PBEsol gives monoclinic Cd3SSnTe3 in Pm (with the lattice vectors of SnGe3STe3) (remark: without LO-TO splitting) a highest Γ-point phonon frequency of 194 cm-1.

In experiments on GeTe2 (phase not stated), the optical gap is 0.84 eV (film, annealed at 60 °C, partly crystallised, Tauc plot). B3LYP predicts that orthorhombic GeTe2 (germanium ditelluride) in Fdd2 has a calculated band gap of 1.71 eV.

PBEsol predicts that monoclinic Cd6S5Te in Cm has a ΔEf of -0.58 eV/atom.

vdW-DF-cx gives rhombohedral CdMg2Se5Zn2 in R3m a CBM effective mass of 0.12 mₑ.

LDA predicts that rhombohedral Bi2Cr3 in R-3m has a density of states within about 0.2 eV of the Fermi energy of 0.626 states/eV per atom.

PBEsol+DMFT gives NaFeO3 in R-3c (remark: not the ground state) a long-time d-shell moment in the paramagnet (maximum over sites) of 2.751 Bohr magnetons and a largest instantaneous d-shell moment m_inst of 3.041 Bohr magnetons.

MACE-MPA-0 (machine-learned potential) gives trigonal B2Ga4PSb5 in P3m1 an elastic constant C44 of 25.89 GPa, a Poisson's ratio (Hill) of 0.302, a calculated Vickers hardness (empirical relation) of 4.227 GPa, an aggregate compressional wave velocity VP of 4.272 km s⁻¹, a shear sound speed (polycrystalline) of 2.276 km s⁻¹ and a Debye temperature from elastic wave velocities of 262.2 K.

r2SCAN predicts that rhombohedral Pb3S5Zn2 in R-3m has a ΔEf of -0.62 eV/atom.